Simulation summary

Within ωB97M-V//r2SCAN+rVV10, O2/α-MoO3(010) (clean surface) (coverage 0.77 per nm², intact) (remark: not checked against measurements) is found to have an adsorption energy (negative if bound) of -0.12 eV.
Within rev-vdW-DF2, Si2H6 adsorbed on Si-terminated ZrSi2(021) (axes c < a < b) (remark: this method missed its lab check; a pose with a barely broken bond is lower; some starts fell apart, so it may be short-lived) is found to have an adsorption energy (negative if bound) of -0.55 eV and a formation energy (against SiH4(g) and H2(g)) of -0.44 eV.
TiF4 adsorbed on hydroxylated anatase TiO2(001), with 4.7 terminal OH per nm² (coverage 0.78 per nm², intact) was studied in r2SCAN+rVV10 (remark: not checked against measurements; partly dissociated, with a bond stretched by over 18%; the real surface's reconstruction is left out), where its adsorption energy (negative if bound) equals -1.60 eV.
SiH2I2 on amorphous SiO2 with 4.1 OH/nm² (coverage 0.69 per nm², intact) was studied in ωB97M-V//r2SCAN+rVV10 (remark: the same calculation in r2SCAN+rVV10 missed its lab check; one small patch, and a learned potential made the glass; the surface is metastable, as it has a lower form), where its adsorption energy (negative if bound) equals -0.75 eV.
SiMe4 adsorbed on hydroxylated α-Al2O3(0001), with 15.3 bridging OH per nm² (coverage 0.73 per nm², intact) was studied in HSE06-D3//r2SCAN+rVV10 (remark: not checked against measurements), where its adsorption energy (negative if bound) equals -0.55 eV.
Within rev-vdW-DF2, Al(CH3)3 adsorbed on Al-terminated θ-CuAl2(001) precovered with 2.2 acac per nm² (1.83 nm² cell, acac: acetylacetonate) (remark: this method missed its lab check on clean surfaces; the layer has a lower arrangement that the search missed) is found to have an adsorption energy (negative if bound) of -0.46 eV.
Within vdW-DF2, RuCp2 adsorbed on Ru(0001), with a full layer of H in fcc hollows (coverage 0.99 per nm², intact) (remark: not checked against measurements) is found to have an adsorption energy (negative if bound) of -0.52 eV.
Within rev-vdW-DF2, atomic Br adsorbed on Mo(110) precovered with 5.3 Br per nm² (1.12 nm² cell) (remark: this method missed its lab check on clean surfaces; the layer rearranges into a higher form than its reference, and a lower one may exist) is found to have an adsorption energy (negative if bound) of -3.45 eV and a change in adsorption energy from the clean surface (positive if weaker) of 0.60 eV.
Within rev-vdW-DF2, the ring species CH(SiH3)CHCHCHCH adsorbed on TiSi(210) with Si as the outermost layer (b axis shortest, a axis longest) (remark: this method missed its lab check) is found to have an adsorption energy (negative if bound) of -1.71 eV and a formation energy (against SiH4(g), CH4(g) and H2(g)) of 4.28 eV.
the HBr adsorbate on a Si/Ti-terminated (131) slab of C54-type TiSi2 (bulk axes a < b < c) was studied in optB88-vdW//rev-vdW-DF2 (remark: the same calculation in rev-vdW-DF2 missed its lab check; some starts fell apart, so it may be short-lived), where its adsorption energy (negative if bound) equals -0.24 eV.
AlEt3 adsorbed on bare monoclinic ZrO2(-111) (coverage 0.75 per nm², intact) was studied in ωB97M-V//r2SCAN+rVV10 (remark: not checked against measurements; counts from the monomer, though the vapour can be largely dimers), where its adsorption energy (negative if bound) equals -2.71 eV.
Ta(OMe)5 adsorbed on bare Cu(111) (coverage 0.67 per nm², intact) was studied in r2SCAN+rVV10 (remark: this method missed its lab check; counts from the monomer, though the vapour can be largely dimers), where its adsorption energy (negative if bound) equals -1.52 eV.